Calculated properties

1. Pm-3m AuZn(110) on Im-3 CoSb3(110): r²SCAN+rVV10 shortest nearest-neighbour distance across the interface 2.34 angstrom
2. CaI2 on PbI2: r²SCAN+rVV10 with HSE06 band edges CBM of CaI2 relative to PbI2 1.82 eV
3. Al0.75Ga0.25N/In0.125Ga0.875N on GaN(0001): HSE06 with spin–orbit coupling (remark: this method failed a lab check: barrier for holes) VBM of Al0.75Ga0.25N relative to In0.125Ga0.875N -0.554 eV
4. bilayer AlTe: r²SCAN+rVV10 layer-breathing force constant per unit area (Kz) 34.5 GPa/nm, shear stiffness Ks 9.44 GPa/nm, interlayer distance between facing atomic planes 3.62 angstrom